First-principles data

- amorphous InGaZnO4 (cooled at 3 K/ps), O atom (bonded to 2 In and 2 Ga; 2.61 Å from the defect) at an O vacancy (charge 0; the missing O was bonded to 1 In and 2 Ga; nearest metals Ga at 1.7 Å, In at 1.9 Å, Ga at 2.4 Å, In at 3.3 Å and Ga at 3.4 Å): r2SCAN (remark: such values missed their lab check; a learned potential made the glass) C_Q (e²qQ/h) of ¹⁷O -4.19 MHz, asymmetry parameter η of the electric field gradient tensor 0.57